DFT results

AcKSe2 (space group R-3m), -3% biaxial strain in the (0001) plane; r2SCAN (remark: without LO-TO splitting); top zone-centre optical mode: 157 1/cm
LuCN2F (space group Cmcm); PBEsol; n_avg (long-wavelength limit, mean over directions): 2.084
In4Al3As2Sb5 (space group R3m), +3% uniaxial strain along [0001], other dimensions held; r2SCAN; mean nearest-neighbour distance: 2.699 Å; d_min(As–first shell): 2.512 Å; longest As–neighbour distance in the first coordination sphere: 2.707 Å
V6GeSn (space group Pm-3); PBEsol (remark: doubtful); electron-phonon mass enhancement parameter λ: 2.269; average distance an electron travels between collisions at 300 K: 0.831 nm
Ta2NbOs3Rh6 (space group C2/m); HSE06; theoretical bandgap: 0.00 eV
SC16 GaAs (space group Pa-3); PBEsol; frequency of the lowest Γ-point optical mode (negative values denote imaginary frequencies): 60.69 1/cm
NbW2C (space group Cmcm); HSE06; electronic density of states near the Fermi level (within about 0.2 eV): 0.449 states/eV per atom
L12 Ni3Fe (space group Pm-3m); r2SCAN; electronic density of states near the Fermi level (within about 0.2 eV): 0.589 states/eV per atom; Fermi-surface average of vF: 3.892 10⁵ m/s; spin polarization around the Fermi energy: -55.35 %; largest atomic spin magnetic moment: 3.212 μ_B; vs measured: ordered moment 2.99 μB (Cu3Au type, for Fe, ordered state)